the reaction Rh(acac)(cod)* → Rh(cyclo[CH2CH2CHCHCH2CHCHCH])(acac)* + H* on Rh(211) precovered with 7.3 CO per nm², 1.78 nm² cell, acac: acetylacetonate, cod: 1,5-cyclooctadiene; optB88-vdW//rev-vdW-DF2 (remark: the same calculation in rev-vdW-DF2 missed its lab check on clean surfaces' barriers); E_a from the adsorbed reactant 1.69 eV
β-Ga2O3 (space group No. 12), indium-lithium pair (In_Ga–Li_i), +1 charge state, on the gallium site with 6 oxygen neighbors between 1.94 and 2.07 Å; r2SCAN (remark: such values missed their lab check, which had only other elements); initial-state chemical shift of the gallium 2p binding energy for one atom 2.0 Å from the centre of the defect, referenced to the perfect lattice 0.68 eV; initial-state chemical shift of the gallium 2p binding energy for one atom 2.4 Å from the centre of the defect, referenced to the perfect lattice 0.50 eV; initial-state chemical shift of the gallium 2p binding energy for one atom 3.2 Å from the centre of the defect, referenced to the perfect lattice 0.61 eV; initial-state chemical shift of the gallium 2p binding energy for one atom 3.8 Å from the centre of the defect, referenced to the perfect lattice 0.52 eV
ZrC (space group No. 225), palladium substitutional on carbon, Δμ_i ≤ 0 and vacancy E_f ≥ 0 as the only bounds on the rich limits, no limits from other compounds; r2SCAN (remark: not checked against measurements); solution energy of Pd under Zr-rich conditions, relative to bulk Pd 2.31 eV; solution energy of Pd under C-rich conditions, relative to bulk Pd 3.45 eV
reaction Ir(EtCp)(cod)* + O* → Ir(cyclo[CCH2CH2CHCHCH2CH2CH])(EtCp)* + OH* on Ir(100), cod: 1,5-cyclooctadiene; harmonic transition-state theory on optB88-vdW//rev-vdW-DF2 (remark: the same calculation in rev-vdW-DF2 missed its lab check on barriers; an adsorbate's ring lies on the surface, and has nearly left its metal); log10 of the backward rate constant in site⁻¹ s⁻¹ at 300 °C and unit coverages -30.5
amorphous gallium zinc oxide with an atomic Ga:Zn ratio of 1:2, Zn atom (bonded to 4 O; 3.78 Å from the defect) at an O vacancy (charge 0; the missing O was bonded to 2 Ga and 2 Zn; nearest metals Ga at 1.5 Å, Zn at 1.5 Å, Ga at 1.9 Å, Zn at 2.9 Å and Ga at 3.5 Å); HSE06 on r2SCAN geometries (remark: such values missed their lab check; a learned potential made the glass); C_Q (e²qQ/h) of ⁶⁷Zn 32.4 MHz
GaMe3 adsorbed on α-cristobalite SiO2(101) with 4.9 NH2 per nm², coverage 0.61 per nm², intact; RPBE-D3//r2SCAN+rVV10 (remark: not checked against measurements; the surface is metastable, as it has a lower form); electronic adsorption energy ΔE_ads, exothermic negative -0.99 eV
substitutional S on the O site near the interface of amorphous Al2O3 on monolayer MoS2, 1.4 Å into the amorphous Al2O3 from interface 1, at a site bonded to 3 Al, Fermi level at the VBM of monolayer MoS2, against orthorhombic S8 and O2 molecules; HSE06+D3(BJ) (remark: one site in one model; not converged with the cell's size; not checked against measurements); ΔE_f, charge state 0 3.04 eV
dissociation of adsorbed Si2Cl6 into 2 adsorbed SiCl3 on the Si-terminated NbSi2(10-12) surface precovered with 16.9 Nb per nm², slab area 1.53 × 10⁻¹⁴ cm² per cell; r2SCAN+rVV10//rev-vdW-DF2 (remark: the same calculation in rev-vdW-DF2 missed its lab check on clean surfaces' barriers; the surface itself rearranges; the layer rearranges into a lower form than its reference; the layer is metastable; only an estimate, as no saddle converged; a reactant or product has no intact minimum); E_TS relative to the gas-phase reactant -1.87 eV
C_O with added H near the a-Al2O3/a-InGaZnO4 interface, distance from interface 1 into the amorphous InGaZnO4: 6.9 Å; HISS (remark: one site in one model; one charge is only metastable; the glass itself may hold the carrier; the passivant doesn't stay bonded at the defect; includes a wider rearrangement of the stack; an unsure charge correction; its depth differs with its charge; the same calculation in HSE06 missed its lab check); (+7/+5) charge transition level above the a-InGaZnO4 VBM 3.92 eV
PdSi (space group No. 62), freestanding nanowire (growth direction [100], diameter 0.64 nm), periodic Pd6Si6 cell of 12 atoms, current parallel to the wire at 300 K, weighted by atomic-sphere projections; r2SCAN (remark: gapped, so only thermal carriers conduct and the value is very unsure); relative contribution of under-coordinated atoms to the ballistic conductance 95.0 %
[WF4(H2O)2] in aqueous solution, octahedral, S = 1; B3LYP-D4/C-PCM with no outer waters; internuclear distance between the most positively charged H and the O bonded to it 0.974 Å; zero-point energy correction 151.6 kJ/mol; number of atoms directly bonded to the tungsten atom 6
gas-phase ion-pair formation e⁻ + GaH2(NMe2) → GaH2⁻ + NMe2⁺ (rearranged) + e⁻; PBE0-D3(BJ)//ωB97X-D3(BJ) (remark: not checked against measurements); thermochemical onset at 0 K 8.06 eV
A-type La2O3, germanium substitutional on lanthanum, total magnetic moment 1 μB for q = -2 and 0 μB for q = -3; HISS (remark: one charge is never the lowest (negative U); it has rearranged away from the named sites; the host also self-traps holes; such values missed their lab check); emission FWHM at 0 K for hole capture in charge state -3 0.42 eV
monoclinic HfO2 (space group No. 14), carbon-silicon pair (C_O–Si_Hf), O sublattice position coordinated by 4 Hf atoms, mean separation 2.20 Å, total spin magnetization 0 μB (charge state 0), 1 μB (charge state -1); HSE06 (remark: it has rearranged away from the named sites; one charge is never the lowest (negative U)); ΔQ (0/-1) 4.48 amu^½ Å; max. atomic displacement, 0/-1 0.68 Å
B at an Cu site in a-Cu50Zr50, averaged over sites; PBEsol on r2SCAN geometries (remark: not checked against measurements; a learned potential made the glass); substitutional defect formation energy (bulk B and bulk Cu reservoirs) -0.21 eV
zinc-blende GaAs (space group F-43m), F on As's site, net spin 1 μB at charge +1 and 0 μB at charge 0; DD-r2SCAN + one-dimensional multiphonon theory with HSE06 coupling (remark: one charge is never the lowest (negative U); it has rearranged away from the named sites; one vibration describes it poorly; such values missed their lab check badly, and real capture can be far faster); hole trapping cross-section at 300 K, direct multiphonon mechanism, trap charge 0 before capture 3.1e-16 cm²
gaseous AlMe3(NH3), name: amminetrimethylaluminium; G0W0@ωB97X-D3(BJ)//ωB97X-D3(BJ) (remark: not checked against measurements); binding energy of the occupied level numbered 8 from the HOMO, degenerate sets counted once 29.7 eV
gas-phase dissociative ionization e⁻ + La(SiMe3)Cl2 → LaCl2⁺ + SiMe3 + 2 e⁻; PBE0-D3(BJ)//ωB97X-D3(BJ) (remark: not checked against measurements); thermochemical onset at 0 K 8.19 eV
polar orthorhombic (Pca21) HfO2 with Ca on 6.25% of the cation sites and compensating vacancies on 3.12% of the O sites, clamped to the polar phase's (111) plane at -2% biaxial strain, in its own lowest orientation, one quasi-random Hf30Ca2O62 cell; HSE06 on r2SCAN+rVV10 geometries (remark: not checked against measurements); energy relative to the polar orthorhombic Pca2_1 film 0.0 meV per formula unit
In-Ga-Zn oxide (amorphous, 1:2:1 metal atomic ratio), O atom (bonded to 1 In and 2 Ga; 3.01 Å from the defect) at an O vacancy holding two H (charge +2; as one H on metal and a hydroxyl; the missing O was bonded to 1 In, 1 Ga and 1 Zn; nearest metals Zn at 1.9 Å, Ga at 2.1 Å, In at 2.9 Å, Ga at 3.3 Å and Ga at 3.3 Å); LAK on r2SCAN geometries (remark: such values missed their lab check; a learned potential made the glass); C_Q (e²qQ/h) of ¹⁷O 5.78 MHz
Au(111) + 3.4 O/nm² (adsorbed on the bare surface), reaction H2O(g) → O(surface) + H2(g), periodic surface cell, 0.87 nm² in area; r2SCAN+rVV10 (remark: this method missed its lab check; a rebuilt layer, which a real surface needn't reach); mean energy change of the reaction on going from zero to this coverage 2.35 eV
2H-WSe2, oxygen-tantalum pair (O_Se–Ta_W), 2H polytype, lattice fixed to experiment, defect charge -1, point group Cs; HSE06; ⟨d(O–W)⟩ over 2 W neighbors of the defect O 2.063 Å
the aqueous oxidation of the Ge-Si bond of Ge(SiH3)2(OH)-SiH3 (a cluster model of SiGe) by H2O2, 3 further explicit waters, etchant at 1 mol/L, a second alternative to the lowest path found, multistep oxidation; LC-ωPBE-D3(BJ)/SMD//B3LYP-D4 (remark: this method missed its lab check; ωB97M-V's barriers for Ge and SiGe are far above those from measured etch rates); Gibbs free energy barrier at 25 °C (largest rise from the reactants or any preceding minimum) 120.0 kJ/mol
H-covered Si(001)-2×1, strained by +1.5% in its plane, neutral S atom on Si's site, 2.44 nm² cell; HSE06-D3(BJ)//r2SCAN+rVV10 (remark: r2SCAN+rVV10 missed its lab check; may include the trapping of the dopant's carrier); segregation energy from the ninth to the fourth atomic layer (between the dimer rows), negative if favourable 0.16 eV